{"formula": "trigonal ordered Ge0.375Si0.625", "sg": "P3m1, trigonal", "xc": "DFT-PBEsol", "formation energy from the elements [eV per atom]": 0.02}
{"formula": "MoSSe", "case": "sheet", "xc": "GFN1-xTB (tight binding)", "remark": "without LO-TO splitting", "ω_max(Γ) [cm^-1]": 321}
{"formula": "rutile niobium dioxide", "sg": "P42/mnm, tetragonal", "case": "under 4 GPa", "xc": "DFT-r2SCAN", "near-Fermi-level density of states (DOS, window half-width ≈ 0.2 eV) [states/eV per atom]": 0.438}
{"formula": "monoclinic ordered PtCoSi0.5Sn1.5", "sg": "Pm, monoclinic", "xc": "PET-OMat-S (machine-learned potential)", "bulk modulus K [GPa]": 127}
{"formula": "monoclinic MoN4NbTi2", "sg": "P2/m, monoclinic", "xc": "DFT-PBEsol", "formation energy from the elements [eV per atom]": -1.39}
{"formula": "monoclinic CrN4Nb3", "sg": "C2/m, monoclinic", "xc": "DFT-PBE", "remark": "not the ground state; doubtful: it includes the strain energy of another functional's geometry", "formation energy from the elements [eV per atom]": -1.02}
{"formula": "KNaFeF4", "sg": "I4mm", "case": "-1% uniaxial strain along [001]", "xc": "DFT-PBEsol", "strain averaged over the two transverse directions [%]": 0.297}
{"formula": "tetragonal ordered Sn0.5Si0.5C", "sg": "P-4m2, tetragonal", "xc": "WC", "computed minimum direct band gap [eV]": 1.962}